DFT results

According to optB88-vdW on rev-vdW-DF2 geometries, an ordered monolayer of the phosphonic acid C2H7O3P (R-PO(OH)2 → RPO3H* + ½ H2, R = ethyl) on bare (110)-oriented NiAl surface (coverage 3.46 molecules nm⁻², 2 per surface cell) (remark: this kind of calculation missed its lab check; such changes were mostly too negative; noisy by about 0.05 eV) has a ΔΦ of -1.73 eV.
At the optB88-vdW on rev-vdW-DF2 geometries level, an ordered monolayer of the alcohol C10H5F17O (R-OH → RO* + ½ H2, R = 1H,1H,2H,2H-perfluorodecyl) on pristine (110) facet of Mo (coverage 2.38 molecules nm⁻², 1 per surface cell) (remark: this kind of calculation missed its lab check; such changes were mostly too negative; noisy by about 0.05 eV) shows a ΔΦ of -0.65 eV.